DFT results

crystal & system & method & remark & charge state stable throughout the band gap of amorphous InGa3Zn2O8 [e] \\
\hline
V_O near the a-HfO2/a-InGa3Zn2O8 interface & 2.0 Å into the amorphous HfO2 from interface 1 & r2SCAN & one site in one model; shallow levels aren't counted; includes a wider rearrangement of the stack; a lower structure may be missing & 2 \\
V_O near the a-Al2O3/a-InGa3Zn2O8 interface & 3.1 Å into the amorphous Al2O3 from interface 2, at a site bonded to 3 Al & TASK & one site in one model; shallow levels aren't counted; a lower structure may be missing & 2 \\